formula  symmetry  case  theory  result  measured
Ba1 O6 Sr1 Ti1 Zr1  P4/nmm  -  HSE06  computed Eg 4.0 eV  -
Ir3Se2I5  P-1  -  r2SCAN+D4  net magnetic moment μ 0.0 Bohr magnetons per atom  -
B3 C4 Lu4 Ni2  I4/mmm  -  r²SCAN  net magnetic moment μ 0.0 Bohr magnetons per atom  -
Ag1 Co1 F5  P-1  -  r2SCAN+U  E_form -1.8 eV per atom  -
RbCoF4  P4/mbm  -  r²SCAN  net magnetic moment μ 0.0 Bohr magnetons per atom  -
RhSi  P21/c  -  r²SCAN  D_calc 8.24 g/cc; ΔE vs. competing phases 24 meV/atom; E_coh 5.88 eV per atom; density of states at the Fermi energy 0.07 per eV per atom  RhSi (B20, P213): density 8.5 g/cm³ (X-ray density)
Al4 Mn1 W1  P6_422  -  r²SCAN  net magnetic moment μ 0.5 Bohr magnetons per atom  -
In1 Sc3  Pm-3m  non-spin-polarized  GGA-PBE  D_calc 4.46 g/cc; E_coh 3.95 eV per atom; density of states at the Fermi energy 2.24 per eV per atom  In1 Sc3 (hexagonal, P63/mmc): density 4.38 g/cm³
Cr1 O5 V1 Zn1  C2/c  -  r2SCAN+U  maximum on-site magnetic moment 2.42 Bohr magnetons; Js 0.00 T; magnetic energy difference ΔE = E_other − EFM (lowest-energy other order) -2.9 meV per magnetic atom  -
Br4 C6 Cl2 O2  P2_1/c  -  r2SCAN+D4  D_calc 2.88 g/cc; ΔE vs. competing phases 309 meV/atom  -
Be2 Cr1 F6  C2/c  -  r2SCAN+rVV10  computed smallest direct gap 2.21 eV  -
Al1 Fe2 V1  I4/mmm  -  r²SCAN  computed Eg 0.2 eV  -